First-principles data

Compound	Space group	Functional	Result
rhombohedral SnSb₂Te₄	R-3m, #166	HSE06	calculated direct band gap 0.46 eV; calculated band gap with SOC 0.09 eV; calculated lowest direct bandgap including spin-orbit interaction 0.09 eV
TiTaNi	Fmmm	r2SCAN	interband part of Im ε(ω) at a photon energy of 0.5 eV 96; interband part of Im ε(ω) at a photon energy of 0.75 eV 68; interband part of Im ε(ω) at a photon energy of 1 eV 58; interband part of Im ε(ω) at a photon energy of 1.25 eV 44; interband part of Im ε(ω) at a photon energy of 1.5 eV 36; interband part of Im ε(ω) at a photon energy of 2 eV 27